DFT results

formula, space group, system, theory, computed band gap [eV]
KAuC2, P42/mmc, -2.4% biaxial strain in the (001) plane, WC, 1.82